Simulation summary

In experiments on Cu2CdGeS4 (orthorhombic, Pmn21), the band gap is 2.05 eV.
Q: What does rSCAN give for stannite copper cadmium germanium sulfide?
A: The calculated minimum vertical band gap is 0.760 eV.

Q: What does DD-r²SCANH give for ZnHfN2 [No. 156] (+4.5% [0001] uniaxial strain)?
A: The calculated minimum vertical band gap is 3.404 eV.